Task: estimate the DFT (r2SCAN) result for EuAuIn2 (space group Cmcm).
Answer: magnitude of the In quadrupole coupling constant 107 MHz and position of the highest-frequency peak in the indium NQR spectrum 17.3 MHz

Task: estimate the DFT (r2SCAN) result for BaPdAg2In4 (space group R-3m).
Answer: magnitude of the Pd quadrupole coupling constant 26.7 MHz, position of the highest-frequency peak in the palladium NQR spectrum 8.02 MHz, EFG tensor eigenvalue V_zz for Ag 0.96 ×10²¹ V/m² and EFG asymmetry (Ag) 0.00